DFT results

Formula & System & Functional & Remark & Defect-pair binding energy with a neighbouring V_Ru (positive: attractive, negative: repulsive) [eV] & Vacancy exchange barrier with a neighboring Ru vacancy [eV] \\
\hline
palladium in place of an ruthenium atom in amorphous Ru50Ta50 & mean over sites & RPBE on r2SCAN geometries & not checked against measurements; a learned potential made the glass; only 2 sites gave a value; sites were chosen for an easy hop of the host's atom & 0.15 & 0.49 \\
gold in place of an ruthenium atom in amorphous Ru50Ta50 & mean over sites & PBEsol on r2SCAN geometries & not checked against measurements; a learned potential made the glass; only 1 site gave a value; sites were chosen for an easy hop of the host's atom & 0.25 & 0.83 \\